## HfS2 (P63mc)
PBE+D3(BJ) results
shear modulus (Hill average): 24.24 GPa
Young's modulus (Hill average): 60.37 GPa
elastic constant C11: 144.0 GPa
elastic constant C12: 28.24 GPa
elastic constant C13: 9.67 GPa